First-principles data

AlCl3 adsorbed on hydroxylated monoclinic ZrO2(001), with 7.5 bridging OH per nm², coverage 0.93 per nm², intact; rev-vdW-DF2//r²SCAN+rVV10 (remark: not checked against measurements); adsorption energy per half Al2Cl6 molecule consumed, free Al2Cl6 as reference -1.78 eV